* Ti2SiC [P-6m2]: r2SCAN meta-GGA density of states within about 0.2 eV of the Fermi level 0.340 states/eV per atom, mean Fermi velocity 4.503 10⁵ m/s
* NaNbN2 [R-3m], under biaxial strain of +2% in the (0001) plane: r2SCAN meta-GGA strain normal to the (0001) plane -0.767 %
* AlB3N4 [Imm2]: PBE+D3(BJ) lattice constant a 2.639 Å, lattice constant b 12.71 Å, lattice constant c 4.706 Å, density 2.428 g/cm³, mean distance to the nearest neighbour 1.499 Å, shortest distance from Al to its first shell of neighbours 1.660 Å
* L12 Ag3Au [Pm-3m]: r2SCAN meta-GGA (remark: doubtful) mean Fermi velocity 11.04 10⁵ m/s
* CrRh6B3 [Cm]: DFT (PBE) lattice constant a 12.96 Å, lattice constant b 7.489 Å, lattice constant c 4.782 Å, β of the conventional cell 90.00 °
* tungsten(IV) sulfide, 2D slab, under an in-plane biaxial strain of +3%: HSE06 hybrid DFT ionization energy 5.97 eV
* Hg5STe4 [R3m]: SevenNet-l3i5 (machine-learned potential) elastic constant C44 10.17 GPa, Poisson's ratio (Hill average) 0.347, longitudinal speed of sound in a polycrystal 2.615 km/s, transverse speed of sound in a polycrystal 1.265 km/s, elastic Debye temperature 129.5 K
* ZrNbC2 [R-3m], lattice fixed to that of VNbC2: DFT (PBE) mean distance to the nearest neighbour 2.151 Å, mean distance from the Zr site to its 6 nearest neighbours 2.197 Å